Simulation summary

Task: estimate the r²SCAN result for beta-tungsten silicide (+0.8% uniaxial strain parallel to [1-100]).
Answer: lattice constant a 4.608 Å, cell parameter along the c axis 6.595 Å, crystal density 9.900 g/cc, mean nearest-neighbour distance 2.560 Å, shortest W–neighbor distance in the first coordination shell 2.573 Å and longest W–X distance (X = first-shell neighbor) 2.693 Å
In experiments on unstrained WSi2 (CrSi2 type (C40), P6222), the density is 10.12 g/cm³ (X-ray density). In experiments on unstrained WSi2 (CrSi2 type, hexagonal, P6222), a = 4.614, c = 6.414 Å (300 K).

Q: What does r2SCAN+D3(BJ) give for ordered GaSbSe1.5Te1.5 (P2/m, monoclinic)?
A: The lattice constant a is 7.019 Å, the b-axis length is 3.986 Å, the cell parameter along the c axis is 9.937 Å, the crystal density is 6.112 g/cc, the mean nearest-neighbour distance is 2.696 Å and the conventional unit-cell parameter β is 101.5 °.